Computed values

We ran r2SCAN+rVV10 with HSE06 band edges on half-Heusler ThNiSn(110)/tetragonal RbN₃(101) and found that its VBO (ThNiSn − RbN₃) is 2.95 eV and its CBO (ThNiSn − RbN₃) is -2.38 eV.
We ran r2SCAN+rVV10 on an α-Al(100)/tetragonal SrHCl(001) stack and found that its shortest distance across the interface is 3.29 Å and its interface dipole potential is 0.0358 eV.
We ran r2SCAN on C solute in Ni at 600 K and found that its grain boundary segregation free energy is -0.692 eV, its segregation energy at the most favourable site is -0.882 eV and its solute misfit volume is 7.17 Å³.
When an orthorhombic NiSi(111)/rhombohedral GeSb₂Te₄(0001) stack is calculated with r2SCAN+rVV10, the shortest distance across the interface is 2.41 Å and the interface dipole potential is 0.140 eV.
When CaLa₅Te₈ [I4̄, #82] is calculated with r2SCAN, the formation enthalpy is -1.9 eV per atom.
When MgBr₂/WTe₂ bilayer is calculated with r2SCAN+rVV10, the E_bind is 11.9 meV Å⁻², the interface spacing is 3.72 Å and the interface dipole energy is -0.114 eV.
We ran r2SCAN+rVV10 with HSE06 band edges on cubic SiGe(110)/cubic IrP₃(110) and found that its VBO (SiGe − IrP₃) is -0.796 eV and its CBO (SiGe − IrP₃) is -0.484 eV.
When Nb₃Te₄ [P6₃/m, #176] is calculated with r2SCAN, the crystal density is 7.07 g cm⁻³, the E_compound − E_competing phases is -41 meV/atom, the cohesive energy E_c is 4.61 eV per atom and the DOS at the Fermi level is 0.48 per eV per atom.
When hexagonal Ru(0001)/rhombohedral NaNO₃(0001), coincidence cell 2 is calculated with r2SCAN+rVV10 with HSE06 band edges (remark: this method failed a lab check: a barrier's change between two metals on one substrate), the Schottky barrier height for electrons is 1.54 eV and the Schottky barrier height for holes is 3.59 eV.
When tetragonal CuAlS₂(101)/hexagonal AlN(101̄0) is calculated with r2SCAN+rVV10 with HSE06 band edges, the VBO (CuAlS₂ − AlN) is 1.23 eV and the CBO (CuAlS₂ − AlN) is -1.28 eV.
When hexagonal SrAs(101̄0)/tetragonal LaOCl(001) is calculated with r2SCAN+rVV10 with HSE06 band edges, the VBO (SrAs − LaOCl) is 4.12 eV and the CBO (SrAs − LaOCl) is -0.915 eV.
We ran r2SCAN+rVV10 on Ni4GaGe [Pmc21] and found that its crystal density is 9.22 g cm⁻³, its E_compound − E_competing phases is -3 meV/atom, its cohesive energy E_c is 4.78 eV per atom and its DOS at the Fermi level is 0.36 per eV per atom.
When Pt(111) on BaO(110) (rock salt structure) is calculated with r2SCAN+rVV10 with HSE06 band edges, the Schottky barrier height for electrons is 1.45 eV.
We ran r2SCAN+rVV10 with HSE06 band edges on rhombohedral NaYS₂(0001)/cubic CeO₂(111) and found that its VBO (NaYS₂ − CeO₂) is 2.12 eV and its CBO (NaYS₂ − CeO₂) is 1.82 eV.
When PtSTe/MoₓW₁₋ₓS₂ (x = 0.25) bilayer is calculated with r2SCAN+rVV10 with HSE06 band edges (remark: this method failed a lab check: barrier for holes), the VBO (Mo₀.₂₅W₀.₇₅S₂ − PtSTe) is -0.924 eV.
When P63/mmc PdTe(0001) on I222 Ag2BaSnSe4(010) is calculated with r2SCAN+rVV10, the shortest distance across the interface is 2.45 Å and the interface dipole potential is -0.250 eV.
When CaFI on Mo0.25W0.75Se2 is calculated with r2SCAN+rVV10, the E_bind is 12.7 meV Å⁻², the interface spacing is 3.70 Å and the interface dipole energy is -0.0715 eV.
We ran HSE06 with r2SCAN's spin-orbit shift on ZrNCl/SnSe bilayer (remark: unreliable, as it has next to no gap) and found that its calculated E_g(SnSe) is 1.51 eV and its calculated E_g(ZrNCl) is 2.88 eV.
When the AlₓGa₁₋ₓN (x = 0.8125)–AlₓGa₁₋ₓN (x = 0.5625) heterointerface on a (0001) AlN substrate is calculated with HSE06 with spin–orbit coupling, the CBO (Al₀.₅₆₂₅Ga₀.₄₃₇₅N − Al₀.₈₁₂₅Ga₀.₁₈₇₅N) is -0.370 eV, the calculated E_g(Al₀.₈₁₂₅Ga₀.₁₈₇₅N) is 5.18 eV and the calculated E_g(Al₀.₅₆₂₅Ga₀.₄₃₇₅N) is 4.54 eV.
When hexagonal CuAlO₂(101̄0)/hexagonal MoSe₂(0001) is calculated with r2SCAN+rVV10 with HSE06 band edges, the VBO (CuAlO₂ − MoSe₂) is -0.727 eV and the CBO (CuAlO₂ − MoSe₂) is 1.37 eV.
When an orthorhombic CsO(010)/cubic AlSb(110) stack is calculated with r2SCAN+rVV10, the work of separation W_sep is 0.613 J/m^2, the shortest distance across the interface is 1.77 Å and the interface dipole potential is -1.77 eV.
When R-3m RbNdS2(10-14) on F-43m YNiSb(110) is calculated with r2SCAN+rVV10, the work of separation W_sep is 0.774 J/m^2, the shortest distance across the interface is 2.74 Å and the interface dipole potential is -0.774 eV.
When a tetragonal CaMoO₄(001)/trigonal BaSb₂O₆(101̄2) stack is calculated with r2SCAN+rVV10, the work of separation W_sep is 0.998 J/m^2, the shortest distance across the interface is 2.07 Å and the interface dipole potential is -0.446 eV.
When a film of Ni(001) on shcherbinaite-type V₂O₅(001) is calculated with r2SCAN+rVV10 with HSE06 band edges, the Schottky barrier height for electrons is 0.604 eV.